First-principles data

We ran r2SCAN+U on MgThV₂O₈ (magnesium thorium vanadium oxide) [P2₁, monoclinic] and found that its net spin moment is 0.0 Bohr magnetons per atom.